Simulation summary

| crystal | space group | method | mean distance from the Sb site to its 4 nearest neighbours [Å] |
|---|---|---|---|
| In3AlN3Sb | Cm | DFT-r2SCAN | 2.639 |
| AlGaInSb3 | Cm | DFT-r2SCAN | 2.725 |
| Mg2Si2P3Sb | C2 | DFT-r2SCAN | 2.659 |
| Sb2SeSTe | Cc | DFT-r2SCAN | 2.839 |